formula, space group, case, functional, remark, result
Zr3MoC4, I4/mmm, -, LDA, -, formation energy -0.67 eV/atom
LaBiO3, C2/m, -, HSE06, -, mean atomic volume 18.3 Å^3/atom
KAc2OsSe6, Fm-3m, -, LDA, -, magnetic moment 0.00 μB/atom
TaCo, Pm-3m, -, HISS, not the ground state, mean atomic volume 14.7 Å^3/atom
HgMn3Se3Te, P3m1, -, PBEsol, not the ground state, mean atomic volume 26.8 Å^3/atom
ZrTiSe3Te, Cm, under an applied pressure of 4.5 GPa, HSE06, -, electronic density of states near the Fermi level (within about 0.2 eV) 0.090 states/eV per atom
CrCu3, I4/mmm, -, PBEsol+DMFT, not the ground state, calculated VBM–CBM gap 0.00 eV
Ba3Mg4Zn2Sb6, P31m, -2.4% uniaxial strain parallel to [11-20], PET-MAD-S 1.6 (machine-learned potential), -, mean atomic volume 30.9 Å^3/atom